Calculated properties

DFT-HSE06 gives Sr2HgF6 [Immm, orthorhombic] a calculated least direct gap of 5.05 eV, a calculated band gap with spin-orbit coupling of 4.87 eV and a calculated least direct gap with spin-orbit coupling of 4.90 eV.
DFT-HSE06 predicts that Rb3KVCl6 [R-3c, rhombohedral] has a calculated least direct gap of 4.26 eV.